Computed values

| formula | space group | case | functional | energy of substitution [eV] |
|---|---|---|---|---|
| SnPt3La | P2 | Bi on the Sn site, 1 out of 6 | PET-OMAD-S (machine-learned potential) | 0.85 |